First-principles data

Task: estimate the SevenNet-l3i5 (machine-learned potential) result for monoclinic Y3LuC3 (space group Cc).
Answer: bulk modulus 104 GPa

Q: What does PET-OMAD-S (machine-learned potential) give for orthorhombic Cu2CdSnSe3Te (space group Amm2)?
A: The bulk modulus is 56 GPa.

Q: What does DFT-PBEsol give for tetragonal Pd5SnP (space group P4/mmm)?
A: The bulk modulus is 184 GPa.

Task: estimate the MACE-MPA-0 (machine-learned potential) result for tetragonal Mn3Pd (space group P-4m2) (remark: doubtful).
Answer: bulk modulus 99 GPa